Calculations on TaNb2VC4 (P3m1) with r²SCAN+rVV10 yield an average volume per atom of 12.2 A^3/atom.